Calculated properties

Formula, Space group, System, Theory, Remark, Result
amorphous Ta3N5, -, "reaction Ta-N + NH3 → Ta-NH2 + H-N of one molecule with one Ta-N bond, at one 2.2 Å bond picked for a low transition state and for a low product, with the attacked Ta bonded to 6 N, and the leaving N to 3 Ta at angles of 94° and 172° to the bond, with the molecule beside it, before it reacts", r2SCAN+rVV10, a learned potential made the glass; other bonds change too, partial charge of the attacked tantalum from Bader analysis 2.59 e; Bader charge q(N) of the leaving atom -1.49 e; net atomic charge of the molecule's N from Bader analysis -1.38 e; QTAIM charge of the transferred H atom 0.48 e
silicon, -, "Cuᵢ center, charge 0, spin 1/2, about Td symmetry, nucleus: Si with 4 Si at 2.36 Å, 7.09 Å from the atom with the most spin, mean of 12 alike", r2SCAN on HSE06 geometries, probably depends on the cell's size; the isotropic part lacks core polarization, isotropic hyperfine constant a(²⁹Si) -2.38 MHz; b(²⁹Si) (A∥ = a + 2b) -0.24 MHz
amorphous indium gallium zinc oxide with an atomic ratio of In:Ga:Zn = 3:2:1, -, "O atom (neighbours Ga at 1.82 Å (which has 4 O), In at 2.15 Å (6 O), In at 2.36 Å (6 O)), defect-free, quenched sample 7, 1 eV broadening, energy scale calibrated to ZnO's measured peak", r2SCAN with half a core hole, not checked against measurements; a learned potential made the glass, "cross section at the 1st of 4 maxima in the O K-edge NEXAFS spectrum 1.24 Mb; absolute height of the 2nd of 4 peaks in the oxygen K-edge absorption spectrum 0.82 Mb; absolute height of the 3rd of 4 oxygen K-edge absorption peaks 0.74 Mb; O K-edge NEXAFS peak height (absolute cross section, 4th of 4 peaks) 0.46 Mb"
wurtzite ZnO, P63mc, "Ag on Zn's site next to N on O's site, charge +2, spin 1, about Cs symmetry, nucleus: O with 1 N at 1.26 Å and 2 Zn at 2.11 Å, 1.26 Å from the atom with the most spin", DD-PBE0 on HSE06 geometries, -, ¹⁷O isotropic hyperfine coupling constant -22.6 MHz; uniaxial hyperfine constant b of the oxygen-17 nucleus (A∥ = a + 2b) 22.5 MHz; electric quadrupole interaction constant eQV_zz/h of O-17 -7.89 MHz; net spin within the atom's Voronoi cell 0.481 electrons
antipolar orthorhombic (Pbca) Hf0.5Zr0.5O2 with Sr on 3.12% of the cation sites and compensating vacancies on 1.56% of the O sites, -, "clamped to the polar phase's (001) plane at +2% biaxial strain, in its own lowest orientation, one quasi-random Zr16Hf15SrO63 cell", HSE06 on r2SCAN+rVV10 geometries, not checked against measurements, "energy of the highest filled state with respect to the polar Pca2_1 film's, with the anions as the alignment reference -0.14 eV; lowest unoccupied level relative to that of the polar Pca21 film, aligned at the anions 0.36 eV"
disilicon dinitride oxide, Cmc2₁, "C_{N}–C_{N} center, charge -1, spin 1/2, about C1 symmetry, nucleus: C with 3 Si at 1.78 to 1.80 Å, part of the defect and with the most spin", PBEsol on HSE06 geometries, -, ¹³C Fermi contact term a 28.3 MHz; b(¹³C) (where A∥ = a + 2b) 45.8 MHz; net spin within the atom's Voronoi cell 0.533 electrons
monoclinic HfO2, P21/c, "Y on Hf's site next to a vacancy of O, on the O site with 3 Hf neighbours at a mean 2.08 Å, net spin 0 μB at charge +1 and 1 μB at charge 0, in a metastable form at charge 0", HSE06 hybrid DFT, such values missed their lab check, "Franck–Condon relaxation energy in charge state +1 after a vertical transition from charge state 0 1.29 eV; Huang–Rhys factor in charge state +1, starting from the geometry of charge state 0 41; 1D effective phonon energy ħΩ, charge +1, +1/0 CCD 27 meV; Franck–Condon relaxation energy in charge state 0 after a vertical transition from charge state +1 1.31 eV; Huang–Rhys factor in charge state 0, starting from the geometry of charge state +1 40; 1D effective phonon energy ħΩ, charge 0, +1/0 CCD 28 meV"
gallium arsenide, -, "Te_{As}–Va_{Ga} center, charge -2", r2SCAN meta-GGA, such values missed their lab check; one k-point can split like atoms by about 0.3 eV, "initial-state As 3d BE shift vs. the perfect crystal (avg. of 3 atoms, 2.8 Å from defect center) -1.12 eV"
the aqueous cleavage of the In-P bond of In(OH)2(H2O)-PH2 (a cluster model of InP) by OH⁻, -, "6 further explicit waters, etchant at 1 mol/L, an alternative to the lowest path found, hydrolysis", PBE0-D3(BJ)/SMD//B3LYP-D4, "this method missed its lab check; the metal has fewer neighbors than in many solids, so may react far more easily than its film; the metal may hold too few waters; ωB97M-V's barriers on metals are below measured ones", largest free energy barrier at 25 °C measured from the reactants or any preceding minimum 108.3 kJ mol⁻¹
gas-phase reaction Ru(cyclo[CHCHCHCHN])(EtCp) + Si(O)(OSiH3)3 → Ru(cyclo[C(CHCH3)CHCHCHCH])(cyclo[CHCHCHCHN]) + Si(OH)(OSiH3)3, -, "second reactant: a molecular model of a non-bridging oxygen, which is an Si-O radical; surface modeled: silica", PBE0-D3(BJ)//ωB97X-D3(BJ), not checked against measurements, ΔrH(298 K) -130.8 kJ mol⁻¹
reaction Ru(Me-amd)2(CO)2* → Ru(Me-amd)(CO)2* + Me-amd* on Ru(10-15) precovered with 11.8 H per nm², -, "1.69 nm² cell, Me-amd: N,N'-dimethylacetamidinate", RPBE//rev-vdW-DF2, "the barrier may be far too high, as the path may not begin at the reactant's lowest pose; the saddle has no imaginary mode on a rigid slab; any barrier to entering the layer is left out", ETS relative to the gas-phase reactant 0.46 eV
cadmium sulfide, P6₃mc, "wurtzite structure, in tension along [2-1-10], other stresses relaxed", r2SCAN meta-GGA, -, volume change at 15% tensile strain 0.0 %; volume change at 15.6% tensile strain -0.3 %; volume change at 16.2% tensile strain -0.5 %; volume change at 17.5% tensile strain -1.1 %; volume change at 19.1% tensile strain -2.1 %; volume change at 19.5% tensile strain -2.6 %
the reaction AlH3(N(CH3)3)* → AlH2(N(CH3)3)* + H* on Al/Rh-terminated RhAl(110) precovered with 3.0 PF3 per nm², -, 1.01 nm² cell, harmonic transition-state theory on rev-vdW-DF2, "this method missed its lab check on clean surfaces' barriers; may be too fast, as any rise to the separated fragments isn't counted", "log10 kf(200 °C) in s⁻¹ 12.8; log10 kf(300 °C) in s⁻¹ 12.9; log10 kf(400 °C) in s⁻¹ 12.9; log10 of the reactive sticking coefficient at 300 °C, neglecting site blocking by the layer 0.0"
monoclinic zirconia, -, "Cᵢ center, net spin 0 μB at charge +4 and 1 μB at charge +3, in a metastable form at charge +4", HISS, one charge is never the lowest (negative U), ΔQ in the one-dimensional configuration coordinate diagram (+4/+3) 2.60 amu^½ Å; maximum atomic displacement between charge states +4 and +3 0.38 Å
zinc-blende SiGe, -, "P_{Ge}–Sb_{Si} center, an ordered alloy, charge +1, spin 1/2, about C3v symmetry, nucleus: P with 3 Si at 2.29 Å and 1 Sb at 2.76 Å, part of the defect and with the most spin", DD-PBE0 on HSE06 geometries, -, net spin within the atom's Voronoi cell 0.228 electrons
HZO, Pc, "S_{O} center, on the O site with 2 Hf + 1 Zr neighbours at a mean 2.11 Å, net spin 0 μB at charge +4 and 1 μB at charge +3, in a metastable form at charge +4", r2SCAN meta-GGA, "it has rearranged away from the named sites; one charge is never the lowest (negative U); such barriers missed their lab check, and real ones can be far lower", "classical electron trapping barrier from configuration-coordinate potential energy curves, defect charge +4 before capture 1.11 eV"